Task: estimate the DFT-r2SCAN result for an additional F atom in a-TiSi (in one cell, at the highest saddle of the easiest endless path, with nearby atoms Si 1.93, Ti 2.13, Ti 2.37, Ti 2.54 Å away) (remark: a learned potential made the glass).
Answer: imaginary vibrational frequency of F in the fixed host (lowest of three modes) 129 cm⁻¹, second-highest of the three vibrational frequencies of F in the frozen host 216 cm-1 and highest of the three normal-mode frequencies of fluorine in a rigid host 281 cm-1